* cadmium cobalt fluoride CdCo$_{2}$F$_{6}$ [P$\bar{3}$1m, no. 162]: PBEsol+DMFT largest paramagnetic-state d-shell local moment at long times 2.930 Bohr magnetons, maximum instantaneous local moment of a d shell 2.941 Bohr magnetons
* lutetium copper oxide LuCu$_{2}$O$_{4}$ [I4$_{1}$/a, no. 88]: PBEsol+DMFT largest paramagnetic-state d-shell local moment at long times 0.332 Bohr magnetons, maximum instantaneous local moment of a d shell 0.862 Bohr magnetons, quasiparticle mass renormalization 2.104